Computed values

* Co2FeAl (Fm-3m), Ag substituting for Co, 12.5% Ag: PBEsol (remark: doubtful) spin polarisation near the Fermi level -33.43 %
* In₇GaSe₆S₂ (P1, #1), neutral vacancy on the indium sublattice (site 4 of 7), 32-site supercell, all Δμ = 0 relative to the elemental phases: HSE06+D3(BJ) (remark: doubtful: it includes the strain energy of another functional's geometry) formation energy 3.03 eV
* La2Fe3 (P-3m1): PET-OMat-S (machine-learned potential) (remark: doubtful: it relaxed to a cell whose proportions differ from the given one's by over 8%) elastic constant C44 22.59 GPa, Poisson's ratio (Hill average) 0.207
* IrCo5Ni (Cm): PBEsol density of states within about 0.4 eV of the Fermi level 1.252 states/eV per atom, spin polarisation near the Fermi level -47.58 %, largest spin moment on one atom 1.669 μB